DFT results

LaNb$_{2}$O$_{6}$ (40$\bar{3}$) in C2/m | r2SCAN | work function 3.20 eV
MgTaAs$_{2}$ (11$\bar{2}$8) in P6$_{3}$/mmc | r2SCAN | work function 4.42 eV
Ta$_{3}$Au$_{2}$ (114) in I4/mmm | r2SCAN+rVV10 | work function 4.36 eV
Hf$_{6}$Pb$_{3}$C$_{4}$ (0001) in P$\bar{6}$m2 | r2SCAN | work function 4.82 eV
Zr$_{2}$CO (101) in I4$_{1}$/amd | r2SCAN | work function 2.26 eV
FeAu in P4/nmm, (101) surface | r2SCAN | work function 4.30 eV
Zr2Ni2Sn in P4/mbm, (201) surface, no spin | r2SCAN | work function 3.92 eV
Zr$_{2}$MoSi$_{2}$ (310) in P4/mbm | r2SCAN | work function 4.21 eV
ZrIrPt$_{2}$ (212) in P4/mmm | r2SCAN | work function 4.48 eV
Ta$_{3}$Si$_{2}$ (110) in I$\bar{4}$2m | r2SCAN | work function 4.55 eV
SrNiIn$_{4}$ (130) in Cmcm, spin-unpolarized | r2SCAN | work function 3.99 eV
PaTc3B2 in P6/mmm, (21-31) surface | r2SCAN | work function 4.10 eV
GaIrO4 in Cmmm, (010) surface | r2SCAN | work function 6.69 eV
FeAlN (110) in P4/nmm | r2SCAN | work function 3.38 eV
Na$_{2}$Ni$_{3}$Ge$_{5}$ (121) in Ibam, spin-unpolarized | r2SCAN+rVV10 | work function 3.33 eV
Ni$_{4}$Pt$_{7}$ (112) in P$\bar{1}$ | r2SCAN | work function 5.29 eV
ScHfCN (110) in P4/nmm | r2SCAN | work function 3.57 eV
ScZr$_{2}$C$_{2}$N (001) in Immm | r2SCAN | work function 3.75 eV
WRu$_{2}$Ir (212) in P4/mmm | r2SCAN | work function 4.68 eV
Zr$_{3}$Ni (011) in Pnma, spin-unpolarized | r2SCAN | work function 3.28 eV
V$_{5}$B$_{6}$ (112) in I4$_{1}$/amd | r2SCAN | work function 4.64 eV
ZrMoC$_{2}$ (10$\bar{1}$3) in P6$_{3}$/mmc | r2SCAN | work function 3.47 eV
WAlGe (0001) in P3$_{2}$12 | r2SCAN | work function 4.38 eV
MgNi2As2 in I4/mmm, (103) surface, no spin | r2SCAN | work function 4.62 eV
NbNi$_{4}$As$_{2}$ (201) in P4$_{2}$/mnm, spin-unpolarized | r2SCAN | work function 4.67 eV
D023-ZrGa$_{3}$ (114) in I4/mmm | r2SCAN | work function 4.17 eV
MgMo$_{6}$Se$_{8}$ (100) in P$\bar{1}$ | r2SCAN | work function 5.11 eV
Mo$_{2}$N (dimolybdenum nitride) in Cmcm, (110) facet | r2SCAN | work function 4.67 eV [expt.: Mo2N (phase not stated): work function 5.33 eV]
In3Te2Se2 in C2/m, (31-1) surface | r2SCAN+rVV10 | work function 4.70 eV
Zr$_{2}$MoC$_{3}$ (131) in C2/m | r2SCAN | work function 3.41 eV
Co$_{3}$Ta$_{2}$Te$_{10}$ (201) in C2/m, spin-unpolarized | r2SCAN+rVV10 | work function 4.74 eV
V$_{3}$WRe$_{5}$Al (102) in I4/mmm | LDA | work function 4.80 eV